DFT results

AlZnMgCuS₄ in I-4, #82 / HSE06 (remark: doubtful: it includes the strain energy of another functional's geometry) / excess enthalpy over a mechanical mixture of I-42m CuZn₂AlS₄ and I-42m CuMg₂AlS₄: 0.715 meV per atom